First-principles data

Calculations on a 2D sheet of rhombohedral chromium trichloride (#148) (2-layer slab) with r²SCAN+rVV10 yield a largest spin moment on one atom of 2.956 μB. Calculations on SrGe2Sb2 (C2/m) with SevenNet-0 (machine-learned potential) yield a volume of 29.4 Å³ per atom.